Q: What does r²SCAN+rVV10 give for SnPtNb₁₄ (Cmmm)?
A: The formation energy is -0.14 eV per atom.

Q: What does r2SCAN give for Zn₂Ni₃Ti (P4/mmm)?
A: The formation energy is -0.30 eV per atom.

Task: estimate the r2SCAN result for Al₅P₃AsSb (R3m).
Answer: formation energy -0.57 eV per atom

Task: estimate the HSE06 result for Cu₃AgTi₂ (P3m1) (remark: doubtful: it includes the strain energy of another functional's geometry).
Answer: formation energy 0.19 eV per atom

Task: estimate the PBEsol result for Mo₃Nb₅ (P4/mmm).
Answer: formation energy -0.11 eV per atom

Q: What does r²SCAN-L give for CaLaCo4Ge4 (P4/mmm) (remark: doubtful: it includes the strain energy of another functional's geometry)?
A: The formation energy is -0.49 eV per atom.

Q: What does LDA give for AuAgY₃La (I4/mmm) (remark: doubtful: it includes the strain energy of another functional's geometry)?
A: The formation energy is -0.40 eV per atom.

Task: estimate the r²SCAN+SOC result for TaWC (P-3m1).
Answer: formation energy -0.36 eV per atom

Q: What does r2SCAN give for GaNiPtRh (F-43m) (remark: doubtful: it includes the strain energy of another functional's geometry)?
A: The formation energy is -0.41 eV per atom.

Q: What does r²SCAN+D3(BJ) give for TiZr₂Se₃Te₃ (Cm)?
A: The formation energy is -1.22 eV per atom.

Task: estimate the LDA result for ULi₂N₂ (P-3m1) (remark: doubtful: it includes the strain energy of another functional's geometry).
Answer: formation energy -1.08 eV per atom

Q: What does r2SCAN give for AlInPSb (R3m)?
A: The formation energy is -0.29 eV per atom.

Q: What does SevenNet-l3i5 (machine-learned potential) give for Co₅Se₈ (F-43m)?
A: The formation energy is -0.30 eV per atom.

Q: What does PET-OMAD-S (machine-learned potential) give for Al₈N₂P₄SbAs (Amm2)?
A: The formation energy is -0.55 eV per atom.

Task: estimate the PBEsol result for Ag2TlAlS4 (I-4).
Answer: formation energy -0.45 eV per atom

Task: estimate the PBEsol result for ScYSi (I4/mmm).
Answer: formation energy -0.71 eV per atom

Q: What does PET-MAD-S 1.6+D3(BJ) (machine-learned potential) give for InAlGa₆Se₄S₄ (Cm)?
A: The formation energy is -0.78 eV per atom.

Task: estimate the r2SCAN result for Sn₄AgSb₅ (I4/mmm).
Answer: formation energy 0.08 eV per atom

Q: What does PBEsol give for Sr2O5I (C2)?
A: The formation energy is -1.83 eV per atom.

Task: estimate the PBEsol result for AlNi₂ (Pnma).
Answer: formation energy -0.53 eV per atom

Q: What does BEEF-vdW give for Ti5Nb (Amm2) (remark: doubtful: it includes the strain energy of another functional's geometry)?
A: The formation energy is 0.05 eV per atom.

Q: What does r²SCAN+D3(BJ) give for MgCa₂S₃ (Immm)?
A: The formation energy is -2.24 eV per atom.

Task: estimate the r2SCAN result for AlAu (P4/nmm).
Answer: formation energy -0.39 eV per atom
When AlAu (β) is measured, the formation enthalpy is -77.4 kJ/mol, or -0.401 eV/atom.

Q: What does r2SCAN give for Ni2Cu7 (P-31m)?
A: The formation energy is 0.02 eV per atom.

Task: estimate the HSE06+D3(BJ) result for Re₂SSeTe₂ (P-1) (remark: doubtful: it includes the strain energy of another functional's geometry).
Answer: formation energy -0.40 eV per atom

Task: estimate the TM result for Y₂Mg₆Ca (P6/mmm) (remark: doubtful: it includes the strain energy of another functional's geometry).
Answer: formation energy -0.06 eV per atom

Task: estimate the r²SCAN+D3(BJ)-ATM result for Zn₃PtY₃Si₂ (P-62m).
Answer: formation energy -0.85 eV per atom

Q: What does rev-vdW-DF2 give for CuHfSc (P4/nmm) (remark: doubtful: it includes the strain energy of another functional's geometry)?
A: The formation energy is -0.14 eV per atom.

Task: estimate the rVV10 result for copper aluminium ditelluride (Pm).
Answer: formation energy -0.25 eV per atom

Q: What does SCAN+rVV10 give for Au₂Y₂SiGe (Cm)?
A: The formation energy is -1.09 eV per atom.

Task: estimate the r²SCAN+SOC result for YIrBi (P-62m) (remark: doubtful: it includes the strain energy of another functional's geometry).
Answer: formation energy -0.65 eV per atom

Q: What does HSE06 give for Sc₂BaS₃ (P-3m1) (remark: doubtful: it includes the strain energy of another functional's geometry)?
A: The formation energy is -2.05 eV per atom.